zirconium chromium antimonide ZrCrSb in #62 by r2SCAN => energy of formation -0.47 eV/atom